Computed values

Within RPBE, a Si dangling bond bonded to two C atoms and one N atom near the interface between nitrided SiO2 and 4H-SiC(11-20) (0.6 Å into the 4H-SiC from interface 1, total charge 0, reaction: Si• + H2 → Si-H + H) (remark: one path at one site in one model; a doubtful saddle; no saddle lies above both ends; the same calculation in HSE06 missed its lab check) is found to have an ETS − EIS of 0.67 eV and a reverse energy barrier of 0.00 eV.

Within HSE06 hybrid DFT, near-interface V_O, monoclinic HfO2(001) on amorphous SiO2 (2.2 Å into the amorphous SiO2 from interface 1, total charge +1, reaction: among the atoms of Si-H-Si, a step that breaks Hf-O, Hf-O, Si-O, Si-O and Si-H and forms Si-Si and O-H) (remark: one path at one site in one model; a more direct path may be much lower; may include a change elsewhere in the stack; not checked against measurements) is found to have an ETS − EIS of 3.48 eV.

a Ga dangling bond back-bonded to three N atoms near the interface of SiO2 on the polar faces of GaN (0.7 Å into the GaN from interface 1, the Ga face, (0001), of GaN against SiO2, total charge 0, reaction: Ga-H + HF → Ga-F + H2) was studied in r2SCAN meta-GGA (remark: one path at one site in one model; the H2 is bound to the site; an end point may not be fully relaxed; more than one step, with one saddle converged; not checked against measurements), where its ETS − EIS equals 0.29 eV.

Within HISS, a Si dangling bond (backed by three Si, a centre of the Pb family) near the interface of SiO2/Si(001) (model 3) (0.9 Å into the Si from interface 1, total charge 0, reaction: Si• + H2 → Si-H + H) (remark: one path at one site in one model; the released atom ends up bonded, not free; the same calculation in HSE06 missed its lab check) is found to have an ETS − EIS of 1.08 eV, a reverse energy barrier of 0.51 eV and an energy change of the reaction (products minus reactants) of 0.57 eV.